Formula, Symmetry, System, Theory, Remark, Result
hexagonal SrAs₂O₆, P6₃/mcm, absolute temperature 300 K, r2SCAN, -, lattice thermal conductivity (a) 19 W/(m K); lattice thermal conductivity (b) 19 W/(m K); lattice thermal conductivity (c) 8.1 W/(m K)
ScSbSe3, R3m, -, r2SCAN, -, powder d 156 pm/V; largest d with pump and harmonic polarised alike 220 pm/V; Miller ratio 0.112 pm/V
trigonal Sr₂Zn₂O₂SeS, P3m1, -, r2SCAN, -, isochoric specific heat at 298 K 0.397 J/(g K)
Mg2FeNbO6, R3, -, r²SCAN+U, -, mean phonon frequency (Mg) 324 cm-1; mean phonon frequency (Fe) 247 cm-1; mean phonon frequency (Nb) 252 cm-1; mean phonon frequency (O) 443 cm-1
Sr2P2S6, P21/c, holes, r²SCAN with spin–orbit coupling, -, highest power factor over relaxation time (300 K) 11 ×10¹⁰ W/(m K² s); highest power factor over relaxation time (600 K) 16 ×10¹⁰ W/(m K² s); highest power factor over relaxation time (900 K) 17 ×10¹⁰ W/(m K² s)
tetragonal Ti₂Ni₂InSb, I4̄2d, absolute temperature 300 K, r2SCAN, -, lattice thermal conductivity 14 W/(m K); isotopically pure lattice thermal conductivity 14 W/(m K); lattice thermal conductivity in 100 nm grains 7.2 W/(m K); lattice thermal diffusivity 6.4 mm²/s; isochoric heat capacity 2.23 MJ/(m³ K); heat capacity weighted anharmonic linewidth percent of frequency 0.62
monoclinic manganese iron cyclotetraphosphate, C2/c, -, r²SCAN+U, -, "rms displacement at 298 K (Mn, a) 0.094 Å; rms displacement at 298 K (Mn, b) 0.083 Å; rms displacement at 298 K (Mn, c) 0.104 Å; rms displacement at 298 K (Fe, a) 0.089 Å; rms displacement at 298 K (Fe, b) 0.085 Å; rms displacement at 298 K (Fe, c) 0.090 Å"
monoclinic AgBiO₂, P2₁/m, -, r²SCAN and r²SCAN+rVV10, -, electronic permittivity 6.21; ionic permittivity 12.2; refractive index 2.49; birefringence 0.194; reflectance below the gap 0.183; electronic polarisability 10.2 Å³ per formula unit
tetragonal In₅GaF₈, I4̄, positive charge carriers (holes), r²SCAN with spin–orbit coupling, -, Seebeck coefficient at 600 K (doping 1e+18 per cm³) 817 μV/K; Seebeck coefficient at 600 K (doping 1e+19 per cm³) 618 μV/K; Seebeck coefficient at 600 K (doping 1e+20 per cm³) 420 μV/K; Seebeck coefficient at 600 K (doping 1e+21 per cm³) 222 μV/K
tetragonal AgCu₂MnSe₄, I4̄2m, -, r2SCAN, -, highest phonon frequency 265 cm-1; mean phonon frequency 135 cm-1; Debye temperature of the mean phonon frequency 260 K; widest phonon gap 38 cm-1; zero point energy 25.2 meV/atom; isochoric specific heat at 298 K 0.315 J/(g K)
monoclinic BaCaGeS₄, P2₁/m, -, r²SCAN+rVV10, -, percent change of axes for 1 percent of volume (a) 0.36; percent change of axes for 1 percent of volume (b) 0.40; percent change of axes for 1 percent of volume (c) 0.22
tetragonal Ti₂Pt₂GaSb, I4̄2d, -, r2SCAN, -, highest phonon frequency 292 cm-1; highest longitudinal phonon frequency at gamma 291 cm-1; mean phonon frequency 176 cm-1; Debye temperature of the mean phonon frequency 337 K; widest phonon gap 22 cm-1; zero point energy 32.7 meV/atom
KB5O6(OH)4·2H2O, Aea2, electrons, HSE06 with spin–orbit coupling, -, Seebeck coefficient at 600 K (doping 1e+18 per cm³) -516 μV/K; Seebeck coefficient at 600 K (doping 1e+19 per cm³) -320 μV/K; Seebeck coefficient at 600 K (doping 1e+20 per cm³) -142 μV/K
hexagonal WRu₇, P6̄m2, absolute temperature 300 K, r2SCAN, "metallic, and in good metals electrons carry most of the heat; the lattice part leaves out scattering by electrons, so may be too high", electronic thermal conductivity by Wiedemann Franz at 300 K 51 W/(m K); lattice thermal conductivity 19 W/(m K); isotopically pure lattice thermal conductivity 25 W/(m K); lattice thermal conductivity in 100 nm grains 13 W/(m K); lattice thermal diffusivity 6.7 mm²/s; isochoric heat capacity 2.80 MJ/(m³ K); heat capacity weighted anharmonic linewidth percent of frequency 0.23
CdZnGe2P4, I-4, electrons, HSE06 with spin–orbit coupling, -, highest power factor over relaxation time (300 K) 16 ×10¹⁰ W/(m K² s); highest power factor over relaxation time (600 K) 55 ×10¹⁰ W/(m K² s); highest power factor over relaxation time (900 K) 93 ×10¹⁰ W/(m K² s)
TlSe-type InGaTe₂, -, electrons in the conduction band, r²SCAN with spin–orbit coupling, "The undoped crystal's own electrons and holes change the coefficient by 10 μV/K or more up to 10²⁰ per cm³ at 300 K, up to 10²⁰ at 600 K and up to 10²⁰ at 900 K, and the second set's often at heavier doping and lower temperature too. Those values hang on the overlap, and on giving electrons and holes the same relaxation time. r2SCAN can close a real gap. HSE06 gives these bands a gap of 0.05 eV", "highest power factor over relaxation time (with a coefficient of at least 100 microvolt per K, 600 K) 25 ×10¹⁰ W/(m K² s)"
rhombohedral Mg₂Ni₃P, R3̄m, -, r2SCAN, -, resistivity rise at 300 K 0.39 % per K; resistivity at 77 K 1.7 μΩ cm; resistivity of 8nm wire along best of three axes at 300 K 15 μΩ cm; current weighted mean free path at 300 K 7.3 nm; Drude lifetime at 300 K 12 fs; electronic thermal conductivity by Wiedemann Franz at 300 K 46 W/(m K)
cubic ZrPt₃, -, -, HSE06 with spin–orbit coupling, -, undoped conductivity over relaxation time (300 K) 100 ×10¹⁸ per Ω m s; undoped conductivity over relaxation time (600 K) 110 ×10¹⁸ per Ω m s; undoped conductivity over relaxation time (900 K) 110 ×10¹⁸ per Ω m s
orthorhombic BiCuZrS₄, Imma, positive charge carriers (holes), r²SCAN with spin–orbit coupling, "The undoped crystal's own electrons and holes change the coefficient by 10 μV/K or more up to 10¹⁹ per cm³ at 600 K and up to 10²⁰ at 900 K, and the second set's often at heavier doping and lower temperature too. Those values, of which some even have their sign reversed, hang on the gap, and on giving electrons and holes the same relaxation time. r2SCAN usually makes a gap too narrow. HSE06 gives these bands a gap of 0.87 eV", Seebeck coefficient at 900 K (doping 1e+18 per cm³) -89 μV/K; Seebeck coefficient at 900 K (doping 1e+19 per cm³) 89 μV/K; Seebeck coefficient at 900 K (doping 1e+20 per cm³) 269 μV/K; Seebeck coefficient at 900 K (doping 1e+21 per cm³) 118 μV/K
orthorhombic BaLa₂TiN₄, Cmcm, positive charge carriers (holes), r²SCAN with spin–orbit coupling, "The undoped crystal's own electrons and holes change the coefficient by 10 μV/K or more up to 10¹⁸ per cm³ at 900 K, and the second set's often at heavier doping and lower temperature too. Those values hang on the gap, and on giving electrons and holes the same relaxation time. r2SCAN usually makes a gap too narrow. HSE06 gives these bands a gap of 1.95 eV", Seebeck coefficient at 300 K (doping 1e+18 per cm³) 698 μV/K; Seebeck coefficient at 300 K (doping 1e+19 per cm³) 500 μV/K; Seebeck coefficient at 300 K (doping 1e+20 per cm³) 304 μV/K; Seebeck coefficient at 300 K (doping 1e+21 per cm³) 122 μV/K
tetragonal LaBiCu₂O₂S₂, P4mm, -, r2SCAN, -, formation energy -1.5 eV per atom
orthorhombic Cs₃ReO₅, Cmcm, electrons in the conduction band, r²SCAN with spin–orbit coupling, -, Seebeck coefficient at 600 K (doping 1e+18 per cm³) -714 μV/K; Seebeck coefficient at 600 K (doping 1e+19 per cm³) -516 μV/K; Seebeck coefficient at 600 K (doping 1e+20 per cm³) -318 μV/K; Seebeck coefficient at 600 K (doping 1e+21 per cm³) -124 μV/K
chalcopyrite zinc germanium arsenide, -, -, r2SCAN, -, band edge's slope at 300 K (valence edge at a fixed lattice) 0.08 meV/K; band edge's zero point shift (valence edge at a fixed lattice) 12 meV; band edge's shift at 300 K (valence edge at a fixed lattice) 30 meV
rhombohedral MgNiF₆, R3̄, -, r²SCAN+U, -, electron Frohlich coupling 6.83; hole Frohlich coupling 6.55; mean longitudinal polar phonon 62 meV